Computed values

Task: estimate the LDA result for a tetragonal Pt₅Be₄Cd(001) slab in P4/mmm, #123.
Answer: electron work function 3.6 eV

Q: What does r2SCAN give for the (10-2) surface of MgSi in P21/m?
A: The electron work function is 3.1 eV.

Q: What does r2SCAN give for the (001) surface of Zr3Pd15Si2 in P4/mmm?
A: The electron work function is 4.4 eV.

Q: What does r2SCAN+rVV10 give for a monoclinic InIrO₄(010) slab in P2/c, #13?
A: The electron work function is 5.4 eV.

Q: What does RPBE give for a monoclinic Pd₆B(13-3) slab in C2/c, #15?
A: The electron work function is 4.9 eV.

Task: estimate the r2SCAN result for the (001) surface of Hf3CuGa3 in C2/m.
Answer: electron work function 4.6 eV

Q: What does r2SCAN give for an orthorhombic ScMnGe₂(001) slab in Pbam, #55?
A: The electron work function is 4.9 eV.

Task: estimate the r2SCAN result for a monoclinic LaPt₂Ge₂(10-2) slab in P2₁/c, #14.
Answer: electron work function 3.1 eV

Task: estimate the r2SCAN result for the (312) surface of V6IrAl in Pm-3.
Answer: electron work function 4.0 eV

Task: estimate the PBEsol result for an orthorhombic Co₅Al₆(011) slab in Immm, #71 (spin-restricted).
Answer: electron work function 4.1 eV

Q: What does r2SCAN give for an orthorhombic Sr₃Nb₂O₇(111) slab in Cmcm, #63?
A: The electron work function is 2.1 eV.

Task: estimate the r2SCAN result for a cubic Fe₃Ir(211) slab in Fm-3m, #225.
Answer: electron work function 4.3 eV

Q: What does r2SCAN+rVV10 give for a monoclinic Eu₂Zn₂As₃(10-1) slab in C2/m, #12?
A: The electron work function is 4.0 eV.

Q: What does r2SCAN give for a cubic Zr₆PtSn(111) slab in Pm-3, #200?
A: The electron work function is 3.3 eV.

Q: What does r2SCAN+rVV10 give for the (012) surface of TiSBr in Pmmn?
A: The electron work function is 4.9 eV.

Q: What does r2SCAN give for a (110)-oriented surface of tetragonal Nb₃Ge (triniobium germanide) in P4₂/n, #86?
A: The electron work function is 3.7 eV.

Q: What does r2SCAN give for the (31-1) surface of Co5Pt2 in C2/m?
A: The electron work function is 5.0 eV.

Task: estimate the r2SCAN+rVV10 result for the (310) surface of Tb3AlC in Pm-3m.
Answer: electron work function 3.1 eV

Task: estimate the r2SCAN result for the (211) surface of Pd3Al in Pm-3m.
Answer: electron work function 4.7 eV

Q: What does r2SCAN give for an orthorhombic Y₃HfN₄(201) slab in Cmmm, #65?
A: The electron work function is 1.7 eV.

Task: estimate the r2SCAN+rVV10 result for the (21-32) surface of EuZn5 in P6/mmm.
Answer: electron work function 3.7 eV

Q: What does r2SCAN give for a tetragonal Zr₂AuBe₂(111) slab in P4/mbm, #127?
A: The electron work function is 3.8 eV.

Q: What does r2SCAN give for a tetragonal LiHfAl₆(113) slab in P4/mmm, #123?
A: The electron work function is 4.2 eV.

Q: What does r2SCAN give for a MnP-type iron monoarsenide(101) slab?
A: The electron work function is 4.9 eV.